Calculated properties

compound; space group; system; theory; result
B2NP; #26; -; r²SCAN; d_max from B to its first coordination shell 1.684 Å
TiAgB; #63; +1.2% (100) biaxial strain; r²SCAN; "d_max from B to its first coordination shell 1.775 Å; lattice strain perpendicular to the (100) planes -1.205 %"
B3N2P; C222; at 6 GPa; r²SCAN; "d_max from B to its first coordination shell 1.836 Å; ΔV/V -2.112 %"
CrB4; #71; -1.6% (001) biaxial strain; r²SCAN; "d_max from B to its first coordination shell 1.821 Å; lattice strain perpendicular to the (001) planes 0.253 %"
GaB4As3PSb; #1; -; r²SCAN; d_max from B to its first coordination shell 2.287 Å
beta-WB; Cmcm; -1.2% uniaxial strain along [010]; r²SCAN; "d_max from B to its first coordination shell 1.866 Å; average lateral strain 0.389 %"
CdB2O4; #66; +1.6% uniaxial deformation along [100]; r²SCAN; "d_max from B to its first coordination shell 1.508 Å; average lateral strain -0.260 %"
B3P2Sb; #44; +3.6% uniaxial deformation along [100]; GGA-PBEsol; "d_max from B to its first coordination shell 2.218 Å; average lateral strain -0.475 %"
AlB2N3; #8; +1% (001) biaxial strain; r²SCAN+rVV10; "d_max from B to its first coordination shell 1.493 Å; lattice strain perpendicular to the (001) planes -0.236 %"
CoB; #62; -0.8% (001) biaxial strain; r²SCAN; "d_max from B to its first coordination shell 2.111 Å; lattice strain perpendicular to the (001) planes 0.676 %"
B4P3N; Imm2; -; r²SCAN+rVV10; d_max from B to its first coordination shell 1.823 Å
Mo2CoB2; #71; -0.5% (001) biaxial strain; r²SCAN; "d_max from B to its first coordination shell 2.057 Å; lattice strain perpendicular to the (001) planes 0.330 %"
orthorhombic CrB; -; -; r²SCAN; d_max from B to its first coordination shell 1.770 Å
CuAgB2S2Se2; C2; +0.8% biaxial strain in the (010) plane; r²SCAN; "d_max from B to its first coordination shell 2.114 Å; lattice strain perpendicular to the (010) planes -1.051 %"
AlB4N5; #44; +2% (001) biaxial strain; r²SCAN; "d_max from B to its first coordination shell 1.643 Å; lattice strain perpendicular to the (001) planes -1.275 %"